DFT results

crystal  space group  case  theory  remark  result
amorphous HfF4  -  reaction HfI2* + F* + SiI4(g) → HfI3* + SiFI3(g) at a top Hf atom (originally bonded to 6 F), 1.39 nm² cell  rev-vdW-DF2//r2SCAN+rVV10  not checked against measurements; a state may be metastable; one site of one small amorphous model  reaction energy of the ligand's uptake 0.13 eV
reaction Mo(CH3)Cp2Cl* + H* → MoCp2Cl* + CH4* on Mo(110)  -  -  optB88-vdW//rev-vdW-DF2  the same calculation in rev-vdW-DF2 missed its lab check; the barrier may be far too high, as the path may not begin at the reactant's lowest pose  activation barrier from the separately adsorbed reactants 2.20 eV
zinc-blende Ge0.5Si0.5  No. 216  substitutional oxygen impurity at the germanium site, host modeled as ordered, neutral charge state, relaxed off-site geometry similar to O_i + neighboring vacancy, 1E20 defects/cc, temperature 300 K, relaxation-time approx.  HSE06 (partly with r2SCAN force constants) + T-matrix and Boltzmann transport  the same calculation in r2SCAN missed its lab check; from a small supercell, whose images affect the defect strongly; the real, disordered material conducts heat much less well  phonon frequency (below which 50% of the heat is carried) 1.2 THz; phonon mean free path (below which 50% of the heat is carried) 920 nm
gaseous [In(OEt)]2  -  -  PBE0-D3(BJ)  -  In-O distance (centre to ligand) 2.219 Å; intrinsic atomic orbital charge on the central In 0.46 e; Bader charge on the central In 0.72 e; distance between the two central atoms 3.580 Å
Cu2HfIn  No. 225  -  r2SCAN meta-GGA  not checked against measurements  electron-phonon coupling constant λ 0.301; transport electron-phonon coupling constant λ_tr 0.350; logarithmic average phonon energy ω_log 11.7 meV
wurtzite GaN with 25% Zn and 25% Si on the cation sublattice  -  fully relaxed, single Ga24Zn12Si12N48 SQS, single domain  HSE06 hybrid DFT  the same calculation in r2SCAN+rVV10 missed its lab check  piezoelectric constant d33 2.6 pm/V; piezoelectric constant d31 -1.3 pm/V; piezoelectric constant d15 -2.6 pm/V; piezoelectric constant d33,f of a clamped film (along c) 1.95 pm/V
amorphous SiO2 with 4.1 OH per nm²  -  Xe atom (in FXe; bonded to F, and to O of the surface) of reacted XeF2 (split into FXe (on O) and F (on Si)), coverage 0.69 per nm²  r2SCAN+rVV10  one small patch, and a learned potential made the glass; the surface is metastable, as it has a lower form; other products may be lower  bond length Xe-F 2.00 Å; bond length Xe-O (to the surface) 2.10 Å; height above the adsorbate-free surface's top heavy atom 1.3 Å
Ruddlesden-Popper-type Sr3Ti2O7  -  (001)-oriented film under -1% biaxial strain, space group I4/mmm, axes of the ideal Ruddlesden-Popper cell with a ≤ b, single domain, 0 K, constant strain  r2SCAN+rVV10 with PBEsol's Born charges and ε∞  this method missed its lab check  mean static permittivity 63.9; static permittivity normal to the film 30.8; static permittivity along a 80.4; static permittivity along b 80.4; static permittivity along c 30.8
initially bare wurtzite ZnO(10-10), after replacing 6.0 O per nm² by S  -  reaction O(surface) + H2S(g) → S(surface) + H2O(g), 1.34 nm² cell  r2SCAN+rVV10  not checked against measurements  mean reaction energy (from zero up to this coverage) -0.96 eV; mean reaction energy (from 4.5 per nm² up to this coverage) -0.69 eV
anti-aligned PtSe2-on-SnS2 bilayer in the AbC AcB registry  -  stacking written from the bottom layer up, anion sites capitalized, lattice mismatch fully accommodated by strain  DFT-LDA  not checked against measurements  valence band maximum relative to the vacuum above -5.744 eV; conduction band minimum relative to the vacuum above -5.283 eV
GaP  F-43m  in tension along [100], other stresses relaxed  r2SCAN meta-GGA  -  transverse strain (perpendicular to the load and to [010], at 30% tensile strain) -4.4 %; transverse strain (perpendicular to the load and to [010], at 32.5% tensile strain) -4.8 %; transverse strain (perpendicular to the load and to [010], at 35% tensile strain) -5.2 %; transverse strain (perpendicular to the load and to [010], at 37.5% tensile strain) -5.9 %
fully OH-covered 4H-SiC(0001) with one OH on each top Si site  -  reaction OH* + BuSH → SBu* + H2O (BuSH = butanethiol), in-plane cell area 0.98 nm², pressure of the gas 10 Pa  transition-state theory on ωB97M-V//r2SCAN+rVV10  r2SCAN+rVV10 missed its lab check on sticking probabilities; a higher saddle may lie on the way; on the hexagonally stacked one of this polytype's two terraces  Arrhenius activation energy of the reaction from the adsorbed state (250 °C) 3.49 eV; log10 of the rate constant of the reaction from the adsorbed state in s⁻¹ (250 °C) -23.2; log10 of the reverse rate constant in s⁻¹ (250 °C) -11.6; log10 of the reaction probability per collision (250 °C) -35.9
clean (10-10)-oriented GaN surface  -  surface Ga atom (bonded to 3 N, and to N of the adsorbate; 0.1 Å below the adsorbate-free surface's top heavy atom) beside intact adsorbed aniline, coverage = 1.01/nm2  r2SCAN ΔSCF on r2SCAN+rVV10 geometries  its lab check passed, but had no case like this  core-level Ga 2p3/2 binding-energy shift (relative to the substrate's own line) 0.33 eV; initial-state part of the Ga 2p3/2 shift (relative to the substrate's own line) 0.23 eV; final-state (screening) part of the Ga 2p3/2 shift (relative to the substrate's own line) 0.10 eV
the gas-phase reaction Si(OH)4 → Si(OH)3 + OH  -  -  PBE0-D3(BJ)  -  Si-O distance to the leaving ligand in the reactant 1.631 Å; total Wiberg-Mayer bond order to the leaving ligand 0.78; relaxed force constant of the bond that breaks 497 N/m; Bader charge on the leaving ligand in the reactant -0.82 e; electronic dissociation energy to unrelaxed fragments 567 kJ/mol
pentatungsten trisilicide  No. 140  Cl substituting for W in an off-center position, crystallographic W site with multiplicity 4 and Wyckoff letter b  r2SCAN meta-GGA  -  relaxation volume (192-site supercell) 2.5 Å³; distance from the defect atom to the nearest W atom 2.35 Å; displacement of the Cl defect atom from the center of its site 0.91 Å; Bader charge of the Cl defect atom -0.82 e
two layers of pseudomorphic Rh on Ru(0001)  -  -  r2SCAN+rVV10  the slab's magnetism may be an artefact; the added element's arrangement is assumed  work function 5.27 eV
clean (100)-oriented TiN surface  -  intact adsorbed 1,3-dimethylimidazol-2-ylidene, coverage = 0.86/nm2  r2SCAN on r2SCAN+rVV10 geometries  -  work function with the adsorbate 1.63 eV
the reaction Cu(CH3CH(CH2)CH3)* + H* → Cu* + CH3CH(CH3)CH3* on Al-terminated θ-CuAl2(001)  -  -  rev-vdW-DF2  this method puts whole depositions too far uphill; the surface itself rearranges  reaction energy (each species adsorbed separately) -0.40 eV
bare (111) face of copper  -  reaction C6H6N* + NH3 → aniline + NH2* at a full inhibitor layer of aniline (bound by aniline → C6H6N* + ½ H2; 5.4 per nm²), 1.48 nm² of surface per supercell  RPBE//r2SCAN+rVV10  r2SCAN+rVV10 missed its lab check on layers' densities and losses; the reference surface relaxed to a lower form  activation barrier (from the adsorbed state) 0.31 eV; transition-state energy (relative to the separated reactants) 1.19 eV; reaction energy (from the separated reactants to the adsorbed products) -0.16 eV; reaction energy (from the separated reactants to the separated products) -1.54 eV; desorption energy of the gaseous product -1.38 eV
the gas-phase dissociative ionization e⁻ + Pd(CO) → Pd⁺ + CO + 2 e⁻  -  -  B2GP-PLYP-D3(BJ)//ωB97X-D3(BJ)  not checked against measurements  thermochemical threshold energy at 0 K 10.30 eV
m-hafnium oxide  -  rhodium interstitial defect, total spin moment of 1 μB in the 0 charge state and 0 μB in the -1 charge state  HSE06 + one-dimensional multiphonon theory  one charge is never the lowest (negative U); one vibration describes it poorly; such values missed their lab check badly, and real capture can be far faster  direct multiphonon capture cross-section at 300 K (electron capture at charge 0) 1.3e-15 cm²; direct multiphonon capture cross-section at 150 K (electron capture at charge 0) 2e-15 cm²; direct multiphonon capture cross-section at 450 K (electron capture at charge 0) 9.9e-16 cm²; direct multiphonon capture coefficient at 300 K (electron capture at charge 0) 1.2e-08 cm³/s; activation energy of the capture cross-section near 300 K (electron capture at charge 0) -0.02 eV
substitutional F on the O site in amorphous In-Zn-O (In:Zn = 5:1)  -  for EF at the conduction band minimum and ½F2 and ½O2 reservoirs, at the oxygen site formerly bound to zinc at 1.87 and 1.91 Å and indium at 2.03 Å  r2SCAN meta-GGA  a learned potential made the glass; not checked against measurements; one site in one model  formation energy (charge +1) -2.06 eV
aqueous conversion of [ZrCl3(OH)2(H2O)]⁻ (octahedral, singlet) to [ZrCl3(OH)2(H2O)2]⁻ (pentagonal bipyramidal, singlet)  -  mass-balanced with liquid-phase water  LC-ωPBE-D3(BJ)/SMD//B3LYP-D4 with no outer waters  not checked against measurements  standard Gibbs energy change at 25 °C 45.0 kJ/mol
gaseous Pt(MeCp)Me3  -  name: trimethyl(methylcyclopentadienyl)platinum  r2SCAN-D4//ωB97X-D3(BJ)  not checked against measurements  vertical ionization energy 7.60 eV; adiabatic ionization energy 7.25 eV; adiabatic electron affinity (the anion is rearranged) 0.35 eV; anion vertical detachment energy (the anion is rearranged) 2.54 eV